First-principles data

a-SiO2 terminated by OH at an areal density of 4.1 nm⁻², band of the rock of CH3 bonded to C (mixed with the twist of CH2 bonded to C and Si; wag of CH2 bonded to C and Si; the higher in wavenumber of 2 such; one mode per cell) at the reacting site before the step O-H* + O-Si(nPr)Cl2* → (O)2Si(nPr)Cl* + HCl (earlier: Si(nPr)Cl3 binds at O-H and loses Cl as HCl), slab model with a cell area of 1.5 nm²
functional: r2SCAN+rVV10
remark: not checked against measurements; one small patch, and a learned potential made the glass
IIR per cell (E ⊥ surface): 0.0 km/mol